Calculated properties

GGA-PBEsol predicts that the (110) orthorhombic CaBi₂O₄ surface [Fdd2] (t_film = 8.2 Å) has an average nearest-neighbor distance ⟨dNN⟩ of 2.108 Å, a vertical distance between the film's topmost and bottommost nuclei of 8.287 Å and a min. internuclear distance of 1.979 Å.